Computed values

A freestanding sheet of PtSn2Nb2S10 in #8 (N = 2 layers) was studied in r2SCAN+D3(BJ), where its ionization potential equals 5.9 eV.
Neutral V_{Sc} (site 1 of 2) in Sc2GaAl3N6 in #156 (48-atom cell, chemical potentials of the pure elements) was studied in DFT (r2SCAN), where its formation energy equals 9.3 eV.
Co2Pt5Ni3 in #12 was studied in SOGGA, where its calculated band gap equals 0.0 eV.
S_{As} (site 4 of 4) in In2GaPAs2 in #6 (1/8 substitution) was studied in vdW-DF2, where its calculated gap between filled and empty levels equals 0.000 eV.